## WOs3P6Sb2 (space group Cm), lattice parameters set to WMo3P6Sb2 values
OFR2 results
density of states within about 0.4 eV of the Fermi level: 0.467 states/eV per atom

## MgCdB4 (space group Pmmm)
r2SCAN results
density of states within about 0.4 eV of the Fermi level: 0.190 states/eV per atom

## TaNbZn4Tl2 (space group P4/mmm), under biaxial strain of +1% in the (110) plane
PBEsol results
density of states within about 0.4 eV of the Fermi level: 0.316 states/eV per atom
energy relative to the unstrained cell: 2.111 meV/atom
mean in-plane stress, positive in tension: 2.339 GPa

## zircon-type LuCrO4, spins antiparallel between neighbouring (001) planes
PBEsol results
density of states within about 0.4 eV of the Fermi level: 0.438 states/eV per atom
largest spin moment on one atom: 0.795 μB
energy relative to the ferromagnetic start: 34.34 meV per Cr atom

## Ti10B5CSi4 (space group Pm), uniaxial [100] strain of +1%
r2SCAN results
density of states within about 0.4 eV of the Fermi level: 0.434 states/eV per atom
energy relative to the unstrained cell: 0.617 meV/atom
uniaxial stress, positive in tension: 1.799 GPa

## Pd5NiSi6 (space group C2/m)
PBEsol results
density of states within about 0.4 eV of the Fermi level: 0.367 states/eV per atom

## NbTaCo10 (space group P312), at p = 1.5 GPa
PBEsol results
density of states within about 0.4 eV of the Fermi level: 1.309 states/eV per atom
spin polarisation near the Fermi level: -30.85 %
largest spin moment on one atom: 1.081 μB

## BaSrSi4 (space group P6/mmm), lattice parameters set to BaCaSi4 values
WC results
density of states within about 0.4 eV of the Fermi level: 0.488 states/eV per atom

## La2IrO5 (space group I4/m), (100) biaxial strain, ε∥ = +1.6%, ε⊥ = 0
PBEsol results
density of states within about 0.4 eV of the Fermi level: 0.601 states/eV per atom
energy relative to the unstrained cell: 6.732 meV/atom
mean in-plane stress, positive in tension: 4.730 GPa

## AgRu2Al3In (space group Amm2), under biaxial strain of +3.6% in the (001) plane
HLE17 results
density of states within about 0.4 eV of the Fermi level: 0.438 states/eV per atom

## WTiO4 (space group I41md), under biaxial strain of +2.4% in the (001) plane
MVS results
remark: doubtful: the average over energy may be far from the value at the Fermi level itself, and can even change the other way
density of states within about 0.4 eV of the Fermi level: 0.462 states/eV per atom

## Ti3Bi2Sb (space group Cmcm), on the lattice of Hf3Bi2Sb
HSE06 results
density of states within about 0.4 eV of the Fermi level: 0.589 states/eV per atom

## Pb7Si4C3 (space group R3m)
r2SCAN results
density of states within about 0.4 eV of the Fermi level: 0.285 states/eV per atom

## Ta11W (space group Cmmm), +3% biaxial strain in the (001) plane
r2SCAN results
density of states within about 0.4 eV of the Fermi level: 1.214 states/eV per atom
energy relative to the unstrained cell: 24.11 meV/atom
mean in-plane stress, positive in tension: 6.856 GPa

## Hf4TiNbN6 (space group P3m1)
LDA results
density of states within about 0.4 eV of the Fermi level: 0.337 states/eV per atom

## MnSi6 (space group Cmcm), lattice parameters set to MnAl6 values
r²SCAN+rVV10 results
density of states within about 0.4 eV of the Fermi level: 0.461 states/eV per atom
spin polarisation near the Fermi level: 2.63 %
largest spin moment on one atom: 2.776 μB

## Hf6Co4Cu5Au (space group Amm2), uniaxial [001] strain of -2.4%
MS0 results
density of states within about 0.4 eV of the Fermi level: 0.729 states/eV per atom

## SrRuO3 (space group Pnma), [010]–[100] shear strain: +3.38%
PBEsol results
remark: doubtful: the average over energy may be far from the value at the Fermi level itself, and can even change the other way
density of states within about 0.4 eV of the Fermi level: 0.831 states/eV per atom

## Y9In3O2 (space group P-3m1), +5.4% shear strain between [11-20] and [1-100]
optB88-vdW results
density of states within about 0.4 eV of the Fermi level: 0.802 states/eV per atom

## Sc8Pt4Cu2ZnCd (space group P2/m), (001) biaxial strain, ε∥ = -2.4%, ε⊥ = 0
optPBE-vdW results
density of states within about 0.4 eV of the Fermi level: 0.662 states/eV per atom

## Ti2TaSn (space group P42/mmc)
HSE06 results
density of states within about 0.4 eV of the Fermi level: 1.129 states/eV per atom

## ScAg2O4 (space group I41/a), lattice parameters set to ScCu2O4 values
v2-sregTM results
remark: doubtful: a missing or small moment may come from starting with too little spin, or none
density of states within about 0.4 eV of the Fermi level: 0.455 states/eV per atom

## Hf3ZrSb2As2 (space group P-3m1)
r²SCAN-L results
remark: doubtful: the average over energy may be far from the value at the Fermi level itself, and can even change the other way
density of states within about 0.4 eV of the Fermi level: 0.300 states/eV per atom

## MnNb2S4Se2 (space group P3m1), magnetic ordering: ferromagnetic
rev-vdW-DF2 results
density of states within about 0.4 eV of the Fermi level: 0.695 states/eV per atom
spin polarisation near the Fermi level: -6.39 %
largest spin moment on one atom: 2.554 μB

## Cr2NiAg (space group P4/mmm)
HSE06 results
density of states within about 0.4 eV of the Fermi level: 0.592 states/eV per atom
largest spin moment on one atom: 3.563 μB

## YZnPb (space group P63/mmc)
PBEsol results
density of states within about 0.4 eV of the Fermi level: 0.203 states/eV per atom

## NbCo6Cu5 (space group Cmmm), lattice parameters set to NbCo6Al5 values
HISS results
density of states within about 0.4 eV of the Fermi level: 0.317 states/eV per atom
spin polarisation near the Fermi level: 4.30 %
largest spin moment on one atom: 2.222 μB

## LuSe5 (space group Cmcm)
optB88-vdW results
density of states within about 0.4 eV of the Fermi level: 0.505 states/eV per atom

## TaNbIr10 (space group C2/m)
SCAN+rVV10 results
density of states within about 0.4 eV of the Fermi level: 0.611 states/eV per atom

## Hg5Sn2S7 (space group C2/m), at p = 2 GPa
mTASK results
density of states within about 0.4 eV of the Fermi level: 0.219 states/eV per atom

## Ti6C5S (space group C2/m)
OFR2 results
density of states within about 0.4 eV of the Fermi level: 0.304 states/eV per atom

## TaNiPt (space group C2/m)
PBEsol results
density of states within about 0.4 eV of the Fermi level: 0.500 states/eV per atom